First-principles data

| crystal | case | theory | remark | O rise (t = 6.41 fs) [Å] | O rise (t = 12.99 fs) [Å] | O rise (t = 22.59 fs) [Å] | O rise (t = 36 fs) [Å] | O rise (t = 49.25 fs) [Å] | O rise (t = 69.83 fs) [Å] |
|---|---|---|---|---|---|---|---|---|---|
| chlorinated m-HfO2(-111) with 2.3 singly coordinated and 6.9 bridging Cl per nm² | recoil ejection of O from the surface, kick 50° from the outward normal at a random open azimuth to the O atom with 3 O-Hf bonds to the surface, 2.20 Å below the highest atom, 1.31 nm² cell at 0 K, single trajectory after a 14.02 eV recoil | r²SCAN molecular dynamics | may be off, as the trajectory didn't conserve energy well | 0.53 | 1.03 | 1.54 | 2.03 | 2.50 | 3.03 |